Computed values

* Nb1 Ta2 Ti5 (Fmm2), neutral tantalum-on-niobium antisite, vs. pure elements, 32 atoms/cell: MS-PBEl (remark: doubtful: it includes the strain energy of another functional's geometry) formation enthalpy 0.01 eV